DFT results

| Crystal | Case | Method | Remark | log10 of the net turnover frequency in s⁻¹ at 150 °C, neglecting competing reactions | log10 of the net turnover frequency in s⁻¹ at 250 °C, neglecting competing reactions | log10 of the net turnover frequency in s⁻¹ at 350 °C, neglecting competing reactions |
|---|---|---|---|---|---|---|
| amorphous HfO2 film surface with an areal OH density of 6.7/nm² | reaction Hf(NMe2)4 → HfC8H24N4(H)* (in which the surface's O-H bond parts, with what it took from the surface in brackets; Hf(NMe2)4 = tetrakis(dimethylamido)hafnium) at a full inhibitor layer of benzotriazole (bound by benzotriazole + OH* → C6H4N3* + H2O; 4.2 per nm²), supercell area 1.19 nm², p_gas = 10 Pa | transition-state theory on ωB97M-V//r²SCAN+rVV10 | not checked against measurements; a product has no bond to the surface, and might desorb; includes a rearrangement of the surface; one patch of a glass that a learned potential made; other bonds change too; the inhibitors move aside, over an unknown barrier; with estimated vibrations | -20.9 | -18.0 | -15.9 |